First-principles data

At the DFT-r2SCAN level, NbRh6Zn5 (Cmmm) shows a mean Bader atomic volume of niobium of 11.8 Å^3, a mean Bader atomic volume of rhodium of 16.5 Å^3 and a mean Bader atomic volume of zinc of 10.7 Å^3. At the DFT-r2SCAN level, CsCl-type RuSi (Pm-3m) shows an imaginary part of the interband dielectric function at 3 eV of 14 and an imaginary part of the interband dielectric function at 5 eV of 7.0. At the r²SCAN+rVV10 level, Rb5PSe4Cl2 (Amm2) shows an energy separation ΔE to the next valence band of 0.14 eV. According to DFT-r2SCAN, LaMn2Al9 (P6/mmm) has an electric field gradient V_zz at La of -5.10 ×10²¹ V/m², a La-site field-gradient asymmetry parameter of 0.00, an absolute value of the nuclear quadrupole coupling constant of lanthanum of 25.4 MHz, a position of the highest-frequency peak in the lanthanum NQR spectrum of 5.45 MHz, an electric field gradient V_zz at Mn of 2.53 ×10²¹ V/m² and a Mn-site field-gradient asymmetry parameter of 0.00. At the DFT-r2SCAN level, Pd8PtBi2 (Immm) shows a number of electrons in occupied 4d states per Pd atom of 9.3, a barycentre of the filled part of the Pd 4d band referenced to the Fermi energy of -2.64 eV, a number of electrons in occupied 5d states per Pt atom of 9.1, a barycentre of the filled part of the Pt 5d band referenced to the Fermi energy of -2.63 eV, a number of electrons in occupied 6s states per Bi atom of 1.7 and a barycentre of the filled part of the Bi 6s band referenced to the Fermi energy of -11.43 eV. At the DFT-r2SCAN level, BaLa5Zn4 (P4/mmm) shows a shear modulus of elasticity of 15.4 GPa, an elastic modulus (E) of 39.3 GPa, a Poisson ratio of 0.28, a ρ_calc of 5.87 g cm⁻³, a bulk modulus of 28.9 GPa and a universal elastic anisotropy index of 0.46. According to r²SCAN+rVV10, Cs3Y2ZrTe6 (C2/m) has an absolute value of the spin moment μ_S at the Zr site (SOC included) of 0.52 Bohr magnetons. According to r²SCAN+rVV10, Si2Se (Cmcm) has a stiffness matrix element C11 of 132 GPa, a stiffness matrix element C12 of 12.7 GPa, a stiffness matrix element C13 of 9.2 GPa, a stiffness matrix element C22 of 39.6 GPa, a stiffness matrix element C23 of 23.7 GPa and a stiffness matrix element C33 of 160 GPa. At the r²SCAN+rVV10 level, C13H15Cl2NO3Ru (P-1) shows a mean Bader atomic volume of nitrogen of 11.6 Å^3, a mean Bader atomic volume of hydrogen of 5.0 Å^3, a mean Bader atomic volume of ruthenium of 14.2 Å^3, a mean Bader atomic volume of carbon of 10.0 Å^3, a mean Bader atomic volume of oxygen of 18.8 Å^3 and a mean Bader atomic volume of chlorine of 29.7 Å^3. At the r²SCAN+rVV10 level, CrTaS4 (P2/m) shows a mean Bader atomic volume of chromium of 9.3 Å^3, a mean Bader atomic volume of tantalum of 11.6 Å^3 and a mean Bader atomic volume of sulfur of 24.6 Å^3. According to DFT-r2SCAN, YZrRh (Pnma) has an imaginary part of the interband dielectric function at 0.5 eV of 70, an imaginary part of the interband dielectric function at 0.75 eV of 42, an imaginary part of the interband dielectric function at 1 eV of 27, an imaginary part of the interband dielectric function at 1.25 eV of 21, an imaginary part of the interband dielectric function at 1.5 eV of 19 and an imaginary part of the interband dielectric function at 2 eV of 16. According to r²SCAN+rVV10, AuNpO2(TeO3)2 (C2/m) has an effective electron mass at 10° to the c direction of 46 m_e.